{"compound": "Al2C4Ti3V3", "space_group": "P3m1", "method": "DFT-r2SCAN", "density of states within about 0.4 eV of the Fermi level [states/eV per atom]": 0.367}
{"compound": "CrMo2N6Ta3", "space_group": "C2/m", "system": "-2.25% biaxial strain in (001), no Poisson relaxation", "method": "DFT-PBEsol", "density of states within about 0.4 eV of the Fermi level [states/eV per atom]": 0.364}